optB88-vdW//r2SCAN+rVV10 predicts that the reaction EtOH → OEt* + H* (by O-H scission; EtOH = ethanol) on hydroxylated monoclinic ZrO2(-111) facet bearing 4.5 bridging OH groups per square nanometer (surface cell area 1.33 nm²) (remark: r2SCAN+rVV10 missed its lab check on barriers; a lower path may exist) has a transition-state energy (relative to the separated reactants) of -0.82 eV.
r2SCAN+rVV10 gives the reaction RuO4 → RuO3* + O* at a full inhibitor layer of benzotriazole (bound by benzotriazole → C6H4N3* + ½ H2; 5.0 per nm²) on clean TiN(100) (surface cell area 1.78 nm²) (remark: not checked against measurements; the top may be a constrained point on the way into the layer) a transition-state energy (relative to the separated reactants) of 2.01 eV and a shift of the transition-state energy by the inhibitor (inhibited less uninhibited surface, each at its best site) of 9.00 eV.
r2SCAN+rVV10 predicts that the reaction Hf(OtBu)4 → Hf(OtBu)3* + OtBu* (Hf(OtBu)4 = tetrakis(tert-butoxo)hafnium) at a full inhibitor layer of acetylacetone (enol) (bound by Hacac → C5H7O2* + ½ H2; 2.7 per nm²), less one molecule per cell, on clean Cu(111) (surface cell area 1.48 nm²) (remark: not checked against measurements; an unconfirmed saddle; the inhibitors move aside, over an unknown barrier) has a transition-state energy (relative to the separated reactants) of -0.23 eV, an activation barrier (from the adsorbed state) of 0.83 eV and a shift of the transition-state energy by the inhibitor (inhibited less uninhibited surface, each at its best site) of 0.80 eV.
optB88-vdW//r2SCAN+rVV10 gives the reaction [C4H4N]* + MoO2Cl2 → Cl* + [C4H4N]MoO2Cl at a full inhibitor layer of pyrrole (bound by pyrrole + OH* → C4H4N* + H2O; 2.7 per nm²) on a-Al2O3 (7.2 OH/nm²) (surface cell area 1.11 nm²) (remark: not checked against measurements; one patch of a glass that a learned potential made; the slab has a lower form) a transition-state energy (relative to the separated reactants) of 0.15 eV, an activation barrier (from the adsorbed state) of 1.31 eV and a reaction energy (from the separated reactants to the separated products) of 0.34 eV.
HSE06-D3(BJ)//r2SCAN+rVV10 predicts that the reaction O-H* + Ru(EtCp)2 → O-Ru(EtCp)* + EtCpH (Ru(EtCp)2 = bis(ethylcyclopentadienyl)ruthenium) at a full inhibitor layer of methanesulfonic acid (bound by MeSO3H + OH* → CH3SO3* + H2O; 3.4 per nm²) on a-SiO2 (4.1 OH/nm²) (surface cell area 1.45 nm²) (remark: not checked against measurements; a spectator ligand has slipped on or left its metal; one patch of a glass that a learned potential made; the slab has a lower form) has a transition-state energy (relative to the separated reactants) of 3.17 eV, an activation barrier (from the adsorbed state) of 4.01 eV and a reaction energy (from the separated reactants to the adsorbed products) of 3.20 eV.
r2SCAN+rVV10 gives the reaction Si-OH + HCl → Si-Cl + H2O of one molecule with one Si-OH bond in amorphous SiO2 with one OH group to six Si (modelled as Si36O75H6) (mean over 3 typical bonds) (remark: barely checked against measurements; the glass is a bond-switching model; probably about 0.2 eV too low, to judge by coupled cluster on molecules) a transition-state energy (relative to the free gas and the empty glass) of 0.94 eV and an activation barrier (from the molecule's lowest state beside the bond) of 1.29 eV.
r2SCAN+rVV10 predicts that the reaction [C4H9S]* + TiCl4 → Cl* + [C4H9S]TiCl3 at a full inhibitor layer of butanethiol (bound by BuSH → C4H9S* + ½ H2; 5.7 per nm²) on clean Ru(0001) (surface cell area 1.57 nm²) (remark: not checked against measurements; from a constrained structure, not a true saddle; the top may be a constrained point on the way into the layer) has a transition-state energy (relative to the separated reactants) of 1.76 eV.
HSE06-D3(BJ)//r2SCAN+rVV10 predicts that the etch step (*Ge)SiCl3 + Cl(g) → *Ge• + SiCl4(g) (Cl• breaking the last Si-Ge back bond, from the Si side; once the site has reacted with 2 Cl2; Ge in place of three of the site's Si neighbours) on mono-Cl-terminated Si(100)-(2×1) (one Cl bonded to each dimer atom) (1.18 nm² supercell) (remark: this method missed its lab check on barriers; a lower path may exist; includes the strain of a crowded layer; semilocal DFT tends to lower or remove radicals' barriers; without the halogen atom's spin-orbit coupling) has a transition-state energy (relative to the separated reactants) of 0.35 eV.
optB88-vdW//r2SCAN+rVV10 predicts that the reaction Mo(NMe2)4 → Mo(NMe2)3* + NMe2* (Mo(NMe2)4 = tetrakis(dimethylamido)molybdenum) at a full inhibitor layer of aniline (bound by aniline → C6H6N* + ½ H2; 2.0 per nm²), less one molecule per cell, on clean W(110) (surface cell area 1.48 nm²) (remark: not checked against measurements) has a transition-state energy (relative to the separated reactants) of -2.37 eV, an activation barrier (from the adsorbed state) of 0.05 eV, a shift of the transition-state energy by the inhibitor (inhibited less uninhibited surface, each at its best site) of 1.80 eV and a reaction energy (from the separated reactants to the adsorbed products) of -2.99 eV.
PBE0-D3(BJ) on r2SCAN+rVV10 geometries gives the reaction Si-O + HF → Si-F + H-O of one molecule with one Si-O bond in borosilicate glass with four B to 15 Si (modelled as Si30B8O72) (at one 1.63 Å bond picked as typical, with the attacked Si bonded to 4 O, and the leaving O to 2 Si at an angle of 126° to the bond) (remark: barely checked against measurements; the glass is a bond-switching model; probably about 0.2 eV too low, to judge by coupled cluster on molecules; the highest of 2 saddles) a transition-state energy (relative to the free gas and the empty glass) of 1.15 eV and an activation barrier (from the molecule's lowest state beside the bond) of 1.43 eV.
r2SCAN on r2SCAN+rVV10 geometries gives the reaction Si-CH3 + HF → Si-F + CH4 of one molecule with one Si-CH3 bond in amorphous SiC:H dielectric whose H atomic fraction is 42% (represented by Si40C44H60) (single typical site: bond length 1.88 Å, Si under attack with 1 H and 3 C neighbors, departing C with 3 H and 1 Si neighbors at 109°, 111° and 115° to the bond) (remark: barely checked against measurements; the glass is a bond-switching model; probably about 0.2 eV too low, to judge by coupled cluster on molecules) a transition-state energy (relative to the free gas and the empty glass) of 1.63 eV and an activation barrier (from the molecule's lowest state beside the bond) of 1.35 eV.
HSE06-D3(BJ)//r2SCAN+rVV10 predicts that the reaction [C2H2N3]* + HfCp(NMe2)3 → NMe2* + [C2H2N3]Hf(C5H5)(NMe2)2 (HfCp(NMe2)3 = (cyclopentadienyl)tris(dimethylamido)hafnium) at a full inhibitor layer of 1,2,4-triazole (bound by triazole + NH2* → C2H2N3* + NH3; 3.4 per nm²) on a-Si3N4 with 4.3 NH2/nm² and 4.3 NH/nm² (surface cell area 1.16 nm²) (remark: not checked against measurements; from a constrained structure, not a true saddle; its edge-sharing tetrahedra may be unusually reactive; one patch of a glass that a learned potential made; the slab has a lower form) has a transition-state energy (relative to the separated reactants) of 0.25 eV and an activation barrier (from the adsorbed state) of 1.07 eV.